Calculated properties

When boron interstitial at the 90° Shockley partial in Si (Fd-3m, No. 227) (Burgers vector 1/6⟨112⟩, line along ⟨110⟩, glide plane (111), core structure: glide set, with the double-period reconstruction, one defect per 15.4 Å of line) is calculated with r²SCAN, the distance from B to its nearest atom (in the bulk, charge +1) is 2.02 Å and the Löwdin charge of B (in the bulk, charge +1) is -0.68 e. We ran B2GP-PLYP-D3(BJ)//ωB97X-D3(BJ) on the gas-phase dissociative ionization e⁻ + AsMe2Ph → AsMe2 + Ph⁺ + 2 e⁻ (remark: not checked against measurements) and found that its thermochemical threshold energy at 0 K is 11.43 eV.